Calculated properties

formula, space group, system, theory, remark, result, measured
Bi3CoRh4La2, "P-4m2, no. 115", -, r2SCAN, -, formation energy -0.5 eV/atom, -
Al4Ni2NbTi, "Pmm2, no. 25", -, PBEsol, -, lowest optical phonon at the zone centre (negative if imaginary) 79.76 cm⁻¹, -
AgMo3, "Pm-3n, no. 223", -, PET-OMAD-S (machine-learned potential), -, longitudinal speed of sound in a polycrystal 5.638 km/s; transverse speed of sound in a polycrystal 2.661 km/s; elastic Debye temperature 358.1 K, -
Y3NiZn2Al3, P-62m, "+2% uniaxial strain along [0001], other dimensions held", PBEsol, -, "density of states within about 0.2 eV of the Fermi level 0.720 states/eV per atom; energy relative to the unstrained cell 2.080 meV/atom; uniaxial stress, positive in tension 2.064 GPa", -
face-centered cubic Ar, -, at 4 GPa, r2SCAN+rVV10, -, calculated band gap 10.1 eV, "Ar (solid, Fm-3m) at ambient pressure: band gap = 14.16 eV"
As4Te3, "R-3m, no. 166", -1.6% biaxial strain in the (0001) plane, OFR2, doubtful, density of states within about 0.2 eV of the Fermi level 0.120 states/eV per atom, -
GaLi3Te4, "I-42m, no. 121", -, PET-OMat-S (machine-learned potential), -, formation energy -0.5 eV/atom, -
C4H6Te4, "P2_1/c, no. 14", -, SevenNet-0 (machine-learned potential), doubtful: it includes the strain energy of another functional's geometry, formation energy 0.2 eV/atom, -
Cu3Au-type Ni3Pt, -, no spin, HSE06, doubtful: it includes the strain energy of another functional's geometry, energy relative to the ferromagnetic start 406.2 meV per Ni atom, -
Zn5S4Te, I-4, -, HSE06, -, formation energy -0.8 eV/atom, -
SnZrS2Te2, "P-3m1, no. 164", -, r2SCAN+rVV10, -, volume 28 Å³/atom, -
Mg2Ge3ZnS6, P2/m, at 3 GPa, LDA, -, density of states within about 0.4 eV of the Fermi level 0.061 states/eV per atom, -